{"compound": "β-Si3N4(0001) with 6.0 NH2 and 6.0 NH per nm²", "system": "etch step (*N)2SnF2 + HCl(g) → (*N)SnClF2 + *NH (HCl breaking the Sn-N back bond; once the site has reacted with 1 HF; Sn in place of the reacting Si atom; the site also has a dative bond to *NH2), 1.50 nm² cell", "method": "r2SCAN+rVV10", "remark": "not checked against measurements; a lower adsorbed state, with the proton already passed, may exist; a proton is already shared or passed in the adsorbed state", "adsorption energy before reaction (negative if bound) [eV]": -1.02}
{"compound": "clean Si(001)-2x1, one subsurface Ge just under the site", "system": "reaction PH3(g) → PH2* + H* (dissociative adsorption) at the two atoms of one dimer (bare Si and bare Si), lateral cell area of 2.36 nm²", "method": "rev-vdW-DF2//r2SCAN+rVV10", "remark": "not checked against measurements", "adsorption energy before reaction (negative if bound) [eV]": -1.15, "reaction energy (from the separated reactants to the product) [eV]": -2.15}
{"compound": "ScF3(100) slab at its fivefold-coordinated site", "system": "ligand transfer F* + SiCl2(CH3)2 → Cl* + SiFCl(CH3)2, which hands Cl to a top Sc atom (originally bonded to 5 F), A = 1.62 nm² per surface cell", "method": "r2SCAN+rVV10", "remark": "not checked against measurements", "adsorption energy before reaction (negative if bound) [eV]": -0.98, "reaction energy (from the separated reactants to the separated products) [eV]": -0.43, "reaction energy (from the separated reactants to the adsorbed products, before desorption) [eV]": -1.11, "desorption energy of the gaseous product [eV]": 0.68}
{"compound": "silicon (100)-(2×1) surface, dimer dangling bonds each saturated by one H", "system": "reaction Si-H* + SiMe3(NMe2) → Si-SiMe3* + HNMe2 (ligand exchange on a hydrogen-ended surface), lateral cell area of 1.18 nm²", "method": "HSE06-D3(BJ)//r2SCAN+rVV10", "remark": "not checked against measurements", "adsorption energy before reaction (negative if bound) [eV]": -0.56, "reaction energy (from the separated reactants to the separated products) [eV]": -0.16, "reaction energy (from the separated reactants to the adsorbed products, before desorption) [eV]": -0.49, "desorption energy of the gaseous product [eV]": 0.33}
{"compound": "6-fold site of α-AlF3(01-12)", "system": "ligand transfer F* + TiCl4 → Cl* + TiFCl3, which hands Cl to a top Al atom (originally bonded to 6 F), A = 1.92 nm² per surface cell", "method": "ωB97M-V//r2SCAN+rVV10", "remark": "not checked against measurements", "adsorption energy before reaction (negative if bound) [eV]": -1.55, "reaction energy (from the separated reactants to the separated products) [eV]": 0.07, "reaction energy (from the separated reactants to the adsorbed products, before desorption) [eV]": -1.04, "desorption energy of the gaseous product [eV]": 1.12}
{"compound": "α-cristobalite SiO2(101) with 4.9 single Si-OH groups per nm²", "system": "reaction O-SiH2(NEt2)* + O → O-SiH(NEt2)* + OH (hydrogen abstraction by a radical; following O-H* + SiH2(NEt2)2 → O-SiH2(NEt2)* + HNEt2; the grafted Si is bonded to one O of the surface), lateral cell area of 1.63 nm²", "method": "r2SCAN+rVV10", "remark": "not checked against measurements", "adsorption energy before reaction (negative if bound) [eV]": -0.20, "reaction energy (from the separated reactants to the separated products) [eV]": -0.58}
{"compound": "adsorbate-free Si(001)-(2×1)", "system": "reaction SiH4(g) → SiH3* + H* (dissociative adsorption; SiH3 goes to the P atom and H to the Si atom) at the two atoms of one dimer (bare Si and bare P), lateral cell area of 2.36 nm²", "method": "HSE06-D3(BJ)//r2SCAN+rVV10", "remark": "not checked against measurements; its electronic state is in doubt", "adsorption energy before reaction (negative if bound) [eV]": -0.12, "reaction energy (from the separated reactants to the product) [eV]": -1.68}
{"compound": "bare Ag(111)", "system": "etch step HBr(g) → Br (on 3 Ag) + H (on 3 Ag) (HBr breaking its H-Br bond), 1.15 nm² cell", "method": "r2SCAN+rVV10", "remark": "not checked against measurements", "adsorption energy before reaction (negative if bound) [eV]": -0.30, "reaction energy (from the separated reactants to the product) [eV]": -1.28}
{"compound": "H-covered In0.5Ga0.5P(001)-2×2", "system": "reaction GaCH3(g) + H* → GaH(CH3)* (insertion in a surface bond) at a surface P atom, each dimer carrying one hydrogen atom, supercell area 1.28 nm²", "method": "ωB97M-V//r2SCAN+rVV10", "remark": "not checked against measurements; one random arrangement of the alloy", "adsorption energy before reaction (negative if bound) [eV]": -0.54, "reaction energy (from the separated reactants to the product) [eV]": -1.35}
{"compound": "ZnF2(110)", "system": "ligand transfer F* + Al(CH3)3 → CH3* + AlF(CH3)2, which hands CH3 to a top Zn atom (originally bonded to 5 F), 1.65 nm² cell", "method": "r2SCAN+rVV10", "remark": "not checked against measurements", "adsorption energy before reaction (negative if bound) [eV]": -1.81, "reaction energy (from the separated reactants to the separated products) [eV]": 0.13}
{"compound": "hydroxylated β-Ga2O3(010), with 5.8 terminal OH and 5.8 bridging OH per nm²", "system": "reaction O-GaMe2* + O → O-GaMe(CH2)* + OH (hydrogen abstraction by a radical; following O-H* + GaMe3 → O-GaMe2* + CH4; the grafted Ga is bonded to one O and one OH of the surface), 1.37 nm² cell", "method": "RPBE//r2SCAN+rVV10", "remark": "not checked against measurements", "adsorption energy before reaction (negative if bound) [eV]": -0.31, "reaction energy (from the separated reactants to the separated products) [eV]": -0.32}
{"compound": "LaF3(0001) facet", "system": "ligand transfer F* + Si(CH3)4 → CH3* + SiF(CH3)3, which hands CH3 to a top La atom (originally bonded to 9 F), A = 1.33 nm² per surface cell", "method": "HSE06-D3(BJ)//r2SCAN+rVV10", "remark": "not checked against measurements", "adsorption energy before reaction (negative if bound) [eV]": -0.60}
{"compound": "hydrogen-terminated 4H-SiC(000-1) with one C-H bond per top-layer C atom", "system": "etch step (*Si)3CH + HF(g) → (*Si)2CH2 + *SiF (HF breaking the C-Si back bond), 0.98 nm² slab model", "method": "r2SCAN+rVV10", "remark": "not checked against measurements; on the hexagonally stacked one of this polytype's two terraces", "adsorption energy before reaction (negative if bound) [eV]": -0.21}
{"compound": "aminated monoclinic HfO2(001) with bridging NH2 and OH densities of 3.8 and 3.8 nm⁻²", "system": "etch step *Hf + *OH + HBr(g) → *Hf-Br + H2O(g) (HBr turning OH into H2O), A = 1.06 nm² per surface cell", "method": "rev-vdW-DF2//r2SCAN+rVV10", "remark": "not checked against measurements; the surface is metastable, as it has a lower form", "adsorption energy before reaction (negative if bound) [eV]": -0.28}
{"compound": "Ge(100)-(2×1) with 0.5 ML OH and 0.5 ML H, one of each per dimer, every OH on the same side of the dimer row", "system": "reaction O-H* + AlCl3 → O-AlCl2* + HCl (first ligand exchange), lateral cell area of 1.28 nm²", "method": "ωB97M-V//r2SCAN+rVV10", "remark": "not checked against measurements", "adsorption energy before reaction (negative if bound) [eV]": -2.43, "reaction energy (from the separated reactants to the separated products) [eV]": -1.30, "reaction energy (from the separated reactants to the adsorbed products, before desorption) [eV]": -1.54, "desorption energy of the gaseous product [eV]": 0.24}
{"compound": "bare platinum (111) facet", "system": "etch step CH3F(g) → CH3 (on 1 Pt) + F (on 1 Pt) (CH3F breaking its C-F bond), A = 1.07 nm² per surface cell", "method": "rev-vdW-DF2//r2SCAN+rVV10", "remark": "not checked against measurements; its electronic state is in doubt", "adsorption energy before reaction (negative if bound) [eV]": -0.20, "reaction energy (from the separated reactants to the product) [eV]": -0.16}